Simulation summary

formula; case; functional; remark; result
hydroxylated α-quartz SiO₂(0001) surface with a geminal silanol density of 9.7 OH/nm²; "etch step (*O)Si(OH)3 + HCOOH(g) → *OH + Si(OCHO)(OH)3(g) (HCOOH breaking the last Si-O back bond; once the site has reacted with 1 H2O), 1.44 nm^2 surface supercell"; RPBE//r2SCAN+rVV10; r2SCAN+rVV10 missed its lab check on barriers; "energy barrier from the adsorbed state 3.05 eV; ΔETS (relative to the separated reactants) 2.62 eV; energy barrier of the back reaction from the adsorbed products 2.48 eV"
gas-phase reaction ReCp(CO)2(NMe3) → ReCp(CO)(NMe3) + CO; -; a collision-limit estimate on CCSD(T)//PBE0-D3(BJ); not checked against measurements; "upper-limit estimate of log10(k∞ / s⁻¹) at T = 200 °C -9.3; upper-limit estimate of log10(k∞ / s⁻¹) at T = 300 °C -4.4; upper-limit estimate of log10(k∞ / s⁻¹) at T = 400 °C -1.0"
m-hafnium dioxide; iron interstitial migration, path: the lowest for long-range travel within one plane, charge 0; PBEsol; not checked against measurements; "migration energy ΔEm 2.38 eV; pressure derivative of the migration barrier, dE_m/dP 7.6 Å^3"
Si(100)-(2×1) with two H atoms per dimer, one at each end; "Cl atom (in Cl2Si; bonded to Si; one of 2 alike) of reacted SiCl2 (inserted into a surface Si-Si bond), 0.85 nm⁻² coverage"; r2SCAN ΔSCF on r2SCAN+rVV10 geometries; "its lab check passed, but had no case like this; other products may be lower"; binding energy Eb of the chlorine 2p3/2 level with respect to the vacuum level of the surface without adsorbates (calibrated to one measured line) 203.92 eV